First-principles data

Crystal	Case	Functional	Remark	Result
the gas-phase abstraction Rh(EtCp)(CO)2 + NH2 → Rh(cyclo[C(CHCH3)CHCHCHCH])(CO)2 + NH3	-	ωB97M-V//ωB97X-D3(BJ)	-	Eckart transmission coefficient for the highest-energy transition state at 100 °C 5.4; Eckart transmission coefficient for the highest-energy transition state at 200 °C 2.8; Eckart transmission coefficient for the highest-energy transition state at 300 °C 2; Eckart transmission coefficient for the highest-energy transition state at 400 °C 1.7
the gas-phase ligand exchange SiH2(CH3)2 + AlH3 → SiH3CH3 + AlH2(CH3)	-	ωB97M-V//ωB97X-D3(BJ)	-	Eckart transmission coefficient for the highest-energy transition state at 100 °C 1.1; Eckart transmission coefficient for the highest-energy transition state at 200 °C 1; Eckart transmission coefficient for the highest-energy transition state at 300 °C 1; Eckart transmission coefficient for the highest-energy transition state at 400 °C 1
metathesis reaction ZrCl₄ + GeH₄ → ZrHCl₃ + GeH₃Cl in the gas phase	-	ωB97M-V//ωB97X-D3(BJ)	-	Eckart transmission coefficient for the highest-energy transition state at 100 °C 1; Eckart transmission coefficient for the highest-energy transition state at 200 °C 1; Eckart transmission coefficient for the highest-energy transition state at 300 °C 1; Eckart transmission coefficient for the highest-energy transition state at 400 °C 1
protonolysis reaction W(NH₂)₂F₄(g) + NH₃(g) → W(NH₂)₃F₃(g) + HF(g)	-	ωB97M-V//ωB97X-D3(BJ)	-	Eckart transmission coefficient for the highest-energy transition state at 100 °C 1; Eckart transmission coefficient for the highest-energy transition state at 200 °C 1; Eckart transmission coefficient for the highest-energy transition state at 300 °C 1; Eckart transmission coefficient for the highest-energy transition state at 400 °C 1
gas-phase addition step Mo((CH₃)₃CN)2(N(CH₃)₂)2 + CH₃OH → Mo((CH₃)₃CNH)((CH₃)₃CN)(N(CH₃)₂)2(CH₃O)	-	ωB97M-V//ωB97X-D3(BJ)	-	Eckart transmission coefficient for the highest-energy transition state at 100 °C 3.3; Eckart transmission coefficient for the highest-energy transition state at 200 °C 2; Eckart transmission coefficient for the highest-energy transition state at 300 °C 1.6; Eckart transmission coefficient for the highest-energy transition state at 400 °C 1.4
the gas-phase abstraction RuH2(PF3)4 + H → RuH(PF3)4 + H2	-	ωB97M-V//ωB97X-D3(BJ)	-	Eckart transmission coefficient for the highest-energy transition state at 100 °C 1.1; Eckart transmission coefficient for the highest-energy transition state at 200 °C 1.1; Eckart transmission coefficient for the highest-energy transition state at 300 °C 1.1; Eckart transmission coefficient for the highest-energy transition state at 400 °C 1
the gas-phase protolysis SnH3(CH3) + H2 → SnH4 + CH4	-	ωB97M-V//ωB97X-D3(BJ)	-	Eckart transmission coefficient for the highest-energy transition state at 100 °C 1200; Eckart transmission coefficient for the highest-energy transition state at 200 °C 12; Eckart transmission coefficient for the highest-energy transition state at 300 °C 4; Eckart transmission coefficient for the highest-energy transition state at 400 °C 2.5
gas-phase oxidative addition of PH₃ to Rh(CH₂CHCH₂)(CO)₂ to form RhH(CH₂CHCH₂)(PH₂)(CO)₂	-	ωB97M-V//ωB97X-D3(BJ)	-	Eckart transmission coefficient for the highest-energy transition state at 100 °C 1; Eckart transmission coefficient for the highest-energy transition state at 200 °C 1; Eckart transmission coefficient for the highest-energy transition state at 300 °C 1; Eckart transmission coefficient for the highest-energy transition state at 400 °C 1
gas-phase oxidative addition of H₂O to IrH(PF₃)₃ to form IrH₂(OH)(PF₃)₃	-	ωB97M-V//ωB97X-D3(BJ)	-	Eckart transmission coefficient for the highest-energy transition state at 100 °C 4.4; Eckart transmission coefficient for the highest-energy transition state at 200 °C 2.3; Eckart transmission coefficient for the highest-energy transition state at 300 °C 1.7; Eckart transmission coefficient for the highest-energy transition state at 400 °C 1.5
the gas-phase oxidative addition RhCl3 + Si2H6 → Rh(SiH3)2Cl3	-	ωB97M-V//ωB97X-D3(BJ)	-	κ_Eckart at 100 °C for the highest TS on the triplet path 1; κ_Eckart at 200 °C for the highest TS on the triplet path 1; κ_Eckart at 300 °C for the highest TS on the triplet path 1; κ_Eckart at 400 °C for the highest TS on the triplet path 1
gas-phase protolysis Sc(Me-amd)Cp2 + N2H4 → Sc(NH2NH)Cp2 + HMe-amd	HMe-amd: N,N'-dimethylacetamidine, Me-amd: N,N'-dimethylacetamidinate	ωB97M-V//ωB97X-D3(BJ)	-	Eckart transmission coefficient for the highest-energy transition state at 100 °C 1; Eckart transmission coefficient for the highest-energy transition state at 200 °C 1; Eckart transmission coefficient for the highest-energy transition state at 300 °C 1; Eckart transmission coefficient for the highest-energy transition state at 400 °C 1
gas-phase abstraction by Cl from the copper amidinate Cu(iPr-amd), yielding Cu(CH₃CH(CH₃)NC(CH₂)NCH(CH₃)CH₃) and HCl	iPr-amd: N,N'-diisopropylacetamidinate	ωB97M-V//ωB97X-D3(BJ)	-	Eckart transmission coefficient for the highest-energy transition state at 100 °C 1; Eckart transmission coefficient for the highest-energy transition state at 200 °C 1; Eckart transmission coefficient for the highest-energy transition state at 300 °C 1; Eckart transmission coefficient for the highest-energy transition state at 400 °C 1
insertion CoCl₂(g) + SiF₂(g) → Co(SiClF₂)Cl(g)	-	ωB97M-V//ωB97X-D3(BJ)	-	Eckart transmission coefficient for the highest-energy transition state at 100 °C 1; Eckart transmission coefficient for the highest-energy transition state at 200 °C 1; Eckart transmission coefficient for the highest-energy transition state at 300 °C 1; Eckart transmission coefficient for the highest-energy transition state at 400 °C 1
protonolysis reaction Si(CH₃)₄(g) + CH₃CH₂OH(g) → Si(CH₃)₃(OCH₂CH₃)(g) + CH₄(g)	-	ωB97M-V//ωB97X-D3(BJ)	-	Eckart transmission coefficient for the highest-energy transition state at 100 °C 1.6; Eckart transmission coefficient for the highest-energy transition state at 200 °C 1.3; Eckart transmission coefficient for the highest-energy transition state at 300 °C 1.2; Eckart transmission coefficient for the highest-energy transition state at 400 °C 1.1
the gas-phase ligand exchange Rh(Me-amd)(CO)2 + SiH3N(CH3)2 → Rh(N(CH3)2)(CO)2 + SiH3N(C(CH3)(NCH3))(CH3)	Me-amd: N,N'-dimethylacetamidinate	ωB97M-V//ωB97X-D3(BJ)	-	Eckart transmission coefficient for the highest-energy transition state at 100 °C 1; Eckart transmission coefficient for the highest-energy transition state at 200 °C 1; Eckart transmission coefficient for the highest-energy transition state at 300 °C 1; Eckart transmission coefficient for the highest-energy transition state at 400 °C 1
protonolysis reaction Ga(C₂H₅)₂Cl(g) + HCl(g) → Ga(C₂H₅)Cl₂(g) + C₂H₆(g)	-	ωB97M-V//ωB97X-D3(BJ)	-	Eckart transmission coefficient for the highest-energy transition state at 100 °C 2; Eckart transmission coefficient for the highest-energy transition state at 200 °C 1.5; Eckart transmission coefficient for the highest-energy transition state at 300 °C 1.3; Eckart transmission coefficient for the highest-energy transition state at 400 °C 1.2
the gas-phase protolysis Ir(CH3O)F5 + CH3OH → Ir(CH3O)2F4 + HF	-	ωB97M-V//ωB97X-D3(BJ)	-	Eckart transmission coefficient for the highest-energy transition state at 100 °C 1; Eckart transmission coefficient for the highest-energy transition state at 200 °C 1; Eckart transmission coefficient for the highest-energy transition state at 300 °C 1; Eckart transmission coefficient for the highest-energy transition state at 400 °C 1
metathesis reaction RuF₅ + SiH(CH₃)₃ → RuHF₄ + SiF(CH₃)₃ in the gas phase	-	ωB97M-V//ωB97X-D3(BJ)	-	Eckart transmission coefficient for the highest-energy transition state at 100 °C 1; Eckart transmission coefficient for the highest-energy transition state at 200 °C 1; Eckart transmission coefficient for the highest-energy transition state at 300 °C 1; Eckart transmission coefficient for the highest-energy transition state at 400 °C 1
gas-phase reaction Hf(CH3O)(MeCp)2(CH3) + cyclo[NHSiH2NHSiH2] → Hf(NHSiH2NHSiH2(cyclo[C(CH3)CHCHCHCH]))(CH3O)(MeCp)(CH3)	second reactant: a molecular model of a silazane ring of two Si; surface modeled: silicon nitride	ωB97M-V//ωB97X-D3(BJ)	another of the model's groups binds in the highest saddle, which may lie too low	Eckart transmission coefficient for the highest-energy transition state at 100 °C 1; Eckart transmission coefficient for the highest-energy transition state at 200 °C 1; Eckart transmission coefficient for the highest-energy transition state at 300 °C 1; Eckart transmission coefficient for the highest-energy transition state at 400 °C 1
the gas-phase abstraction Sc(Me-amd)Cp2 + OH → Sc(CH3NC(CH2)NCH3)Cp2 + H2O	Me-amd: N,N'-dimethylacetamidinate	ωB97M-V//ωB97X-D3(BJ)	-	Eckart transmission coefficient for the highest-energy transition state at 100 °C 1.3; Eckart transmission coefficient for the highest-energy transition state at 200 °C 1.2; Eckart transmission coefficient for the highest-energy transition state at 300 °C 1.1; Eckart transmission coefficient for the highest-energy transition state at 400 °C 1.1
protonolysis reaction PtF₆(g) + HCl(g) → PtClF₅(g) + HF(g)	-	ωB97M-V//ωB97X-D3(BJ)	-	Eckart transmission coefficient for the highest-energy transition state at 100 °C 1; Eckart transmission coefficient for the highest-energy transition state at 200 °C 1; Eckart transmission coefficient for the highest-energy transition state at 300 °C 1; Eckart transmission coefficient for the highest-energy transition state at 400 °C 1
protonolysis reaction GeCl₃OH(g) + H₂O(g) → GeCl₂(OH)₂(g) + HCl(g)	-	ωB97M-V//ωB97X-D3(BJ)	-	Eckart transmission coefficient for the highest-energy transition state at 100 °C 1; Eckart transmission coefficient for the highest-energy transition state at 200 °C 1; Eckart transmission coefficient for the highest-energy transition state at 300 °C 1; Eckart transmission coefficient for the highest-energy transition state at 400 °C 1
vapor-phase reaction of B(CH₃)₃ with SiH₃N(CH₃)₂ to form B(CH₃)₂(N(CH₃)₂) and SiH₃CH₃	-	ωB97M-V//ωB97X-D3(BJ)	-	Eckart transmission coefficient for the highest-energy transition state at 100 °C 1.1; Eckart transmission coefficient for the highest-energy transition state at 200 °C 1.1; Eckart transmission coefficient for the highest-energy transition state at 300 °C 1; Eckart transmission coefficient for the highest-energy transition state at 400 °C 1
gas-phase abstraction Ru(MeCp)2 + H → Ru(cyclo[C(CH2)CHCHCHCH])(MeCp) + H2	-	ωB97M-V//ωB97X-D3(BJ)	-	Eckart transmission coefficient for the highest-energy transition state at 100 °C 4.3; Eckart transmission coefficient for the highest-energy transition state at 200 °C 2.4; Eckart transmission coefficient for the highest-energy transition state at 300 °C 1.8; Eckart transmission coefficient for the highest-energy transition state at 400 °C 1.5